Calculated properties

crystal  case  functional  remark  stable charge with the Fermi level at the VBM of Si [e]  stable charge with the Fermi level at the CBM of Si [e]
H interstitial near the Si(001) interface with Si₃N₄  8.5 Å into the Si from interface 1, bonded to 2 Si at charge +1, bonded to 1 Si at charge -1  HISS  one site in one model; shallow levels aren't counted  1  -1
a Si dangling bond (backed by two Si and one O) near the interface of HfO2/SiO2 on Si(001)  0.6 Å into the Si from interface 1, the upper (001) face of Si against SiO2  TASK  one site in one model; shallow levels aren't counted  1  0.00
H interstitial near the Si(001) interface with Si₄O₅N₂  Δz = 0.9 Å into Si from interface 2, 1 N bonded in the +1 state, 1 Si in the -1 state  HISS  one site in one model; shallow levels aren't counted; its depth differs with its charge  1  -1
interstitial H near the interface of SiO2 on Si(001) under 1.5% biaxial compression  8.3 Å into the Si from interface 1, bonded to 2 Si at charge +1, bonded to 1 Si at charge -1  r²SCAN  one site in one model; shallow levels aren't counted  1  -1